suspended 6-cation-layer-thick membrane cut parallel to the (010) plane of polar orthorhombic HfO2 (Pmn2_1), Miller indices referred to a 3.4 × 5.1 × 3.8 Å cell, 2 H2O adsorbed per 26 Å² surface cell on each side by r²SCAN+rVV10 (remark: not checked against measurements) → mean d(M–H2O) for surface H2O bonded to 1 cation 2.26 angstrom, average Bader charge per surface H2O with 1 cation neighbor 0.01 e